- PbZnS₂ in Pmn2₁, orthorhombic: DFT-LDA (remark: doubtful: the gap is so narrow that the bands may be inverted) hole conductivity effective mass (directional harmonic mean) 0.295 m_0
- SrAc₂S₂H₄ in I4/mmm, tetragonal: GGA-PBEsol hole conductivity effective mass (directional harmonic mean) 0.409 m_0, VRH shear modulus G 40.21 GPa, Hill Young's modulus E_H 99.15 GPa, elastic stiffness constant C11 133.5 GPa, elastic stiffness constant C12 46.84 GPa
- SrAlGaB₂O₇ in R3, rhombohedral: r2SCAN meta-GGA (remark: doubtful) hole conductivity effective mass (directional harmonic mean) 6.376 m_0
- GaAsO4 in I-4: TASK hole conductivity effective mass (directional harmonic mean) 3.673 m_0